First-principles data

- Ba2MgAsP in Cmc21: r2SCAN+rVV10 V_zz(Mg) -0.70 ×10²¹ V/m², asymmetry parameter of the electric field gradient at Mg 0.74, magnitude of the Mg quadrupole coupling constant 3.36 MHz, highest-frequency Mg NQR line 0.928 MHz, V_zz(As) -5.44 ×10²¹ V/m², asymmetry parameter of the electric field gradient at As 0.38
- C13H11IN2O4S in P-1, no. 2: r2SCAN+rVV10 V_zz(S) 5.70 ×10²¹ V/m², asymmetry parameter of the electric field gradient at S 0.09, magnitude of the S quadrupole coupling constant 9.56 MHz, highest-frequency S NQR line 4.79 MHz, V_zz(I) 107 ×10²¹ V/m², asymmetry parameter of the electric field gradient at I 0.09